We ran r2SCAN+rVV10 on Ag2HgGeTe2Se2 (#5) and found that its elastic shear modulus is 13 GPa and its elastic modulus (E) is 33 GPa.
We ran r2SCAN meta-GGA on terbium nickel germanide (TbNiGe) (#109) and found that its elastic shear modulus is 44 GPa and its elastic modulus (E) is 117 GPa.